Crystal; Space group; Case; Method; Result
Ni2AuZn; I-4m2, #119; -; r2SCAN meta-GGA; "near-Fermi-level density of states (DOS, window half-width ≈ 0.2 eV) 1.040 states/eV per atom; average vF 2.436 10⁵ m/s"
(001)-oriented LaCrS3 surface; Pnma, #62; film thickness 13.0 Å; HSE06 hybrid DFT; surface energy 0.8 J/m2